{"formula": "Ga4P3As", "sg": "No. 166", "xc": "MACE-MPA-0 (machine-learned potential)", "E_f [eV atom⁻¹]": -0.08}
{"formula": "CaZn2Ga3", "sg": "P6/mmm", "xc": "HSE", "E_f [eV atom⁻¹]": -0.21}
{"formula": "CuAgHgSiSeTe3", "sg": "No. 1", "xc": "r²SCAN", "E_f [eV atom⁻¹]": -0.20}
{"formula": "barium lead strontium oxide Ba2PbSrO4", "sg": "No. 65", "xc": "HSE", "E_f [eV atom⁻¹]": -2.15}
{"formula": "Pt9AlGa2 intermetallic", "sg": "No. 164", "xc": "r²SCAN", "E_f [eV atom⁻¹]": -0.55}
{"formula": "InB3N2Sb2", "sg": "No. 115", "xc": "PET-MAD-S 1.6 (machine-learned potential)", "E_f [eV atom⁻¹]": 0.51}
{"formula": "lithium zirconium sulfide Li4ZrS4", "sg": "No. 121", "xc": "optB88-vdW", "E_f [eV atom⁻¹]": -1.53}
{"formula": "In5Al2As4Sb3", "sg": "No. 160", "xc": "SevenNet-l3i5 (machine-learned potential)", "E_f [eV atom⁻¹]": -0.20}
{"formula": "Sc2SeS2", "sg": "No. 43", "xc": "vdW-DF3-opt2", "remark": "doubtful: it includes the strain energy of another functional's geometry", "E_f [eV atom⁻¹]": -2.00}
{"formula": "cobalt tungsten nitride CoWN2", "sg": "No. 186", "xc": "PET-OMat-S (machine-learned potential)", "remark": "not the ground state", "E_f [eV atom⁻¹]": -0.18}
{"formula": "Mg3Zn3Y4Mn2 intermetallic", "sg": "No. 139", "xc": "PET-OMat-S (machine-learned potential)", "E_f [eV atom⁻¹]": -0.03}
{"formula": "tantalum titanium carbide Ta5TiC3", "sg": "No. 156", "xc": "r²SCAN+D3(BJ)-ATM", "E_f [eV atom⁻¹]": -0.73}
{"formula": "Hf2GePtS8", "sg": "No. 12", "xc": "GGA-PBEsol", "E_f [eV atom⁻¹]": -0.91}
{"formula": "CaNiCu", "sg": "Imma", "xc": "r²SCAN+rVV10", "remark": "doubtful: it includes the strain energy of another functional's geometry", "E_f [eV atom⁻¹]": -0.10}
{"formula": "Cd2CoSn intermetallic", "sg": "No. 194", "xc": "MACE-MPA-0 (machine-learned potential)", "E_f [eV atom⁻¹]": 0.10}
{"formula": "ScSb3Se4Te2", "sg": "No. 6", "xc": "r²SCAN+D3(BJ)-ATM", "E_f [eV atom⁻¹]": -0.58}